Simulation summary

tin(II) telluride [Pnma] by HSE => computed least direct gap 0.94 eV, computed band gap with spin-orbit coupling 0.37 eV, computed least direct gap with spin-orbit coupling 0.81 eV [measured: SnTe (NaCl type, Fm-3m): band gap = 0.18 eV (at L); SnTe (phase not stated): band gap = 0.3 eV (8e+20 carriers per cm³, 4.2 K, p-type, tunnelling)]